{"formula": "α-cristobalite SiO2(101) with 4.9 single silanols per nm²", "case": "recoil ejection of H from the surface, T = 0 K, cell area A = 1.63 nm², outward recoil ⊥ surface, outermost H bound to 1 surface O", "xc": "r²SCAN", "length of its H-O bond to the surface (before the kick) [Å]": 0.97, "Bader charge of the kicked H (before the kick) [e]": 0.68, "mean Bader charge of the O bonded to it (before the kick) [e]": -1.47}